Calculated properties

Task: estimate the PBEsol result for Sr₃ZnN₂O (P4/mmm, tetragonal).
Answer: calculated lowest direct bandgap 0.988 eV

Q: What does HSE06 give for Ba3HfSnPbO9 (P3m1)?
A: The calculated lowest direct bandgap is 3.090 eV.

Q: What does PBEsol+D3(BJ) give for KAg2PS4 (I-42m)?
A: The calculated lowest direct bandgap is 1.355 eV.

Q: What does HSE06 give for LuIn2GaN4 (P3m1)?
A: The calculated lowest direct bandgap is 1.727 eV.

Task: estimate the MS0 result for lanthanum silver oxysulfide (Cmme, orthorhombic).
Answer: calculated lowest direct bandgap 2.183 eV

Q: What does rVV10 give for Cu₂SnCl₆ (R3, rhombohedral)?
A: The calculated lowest direct bandgap is 0.356 eV.

Q: What does ωB97X give for ZnSiPBi (I2₁2₁2₁, orthorhombic)?
A: The calculated lowest direct bandgap is 4.482 eV.

Task: estimate the PBEsol result for CdAs2 (I4122) (-1.5% uniaxial strain along [110]).
Answer: calculated lowest direct bandgap 0.790 eV